Task: estimate the r2SCAN result for Pd in dilute solid solution in AuCu3-type ScIn3 in Pm-3m.
Answer: enthalpy of solution of Pd substituting for In -1.25 eV, solution energy of Pd on the In site at saturation 0.04 eV, volume change per Pd atom substituting for In -16.8 Å^3 and Pd_In–vacancy binding energy 0.00 eV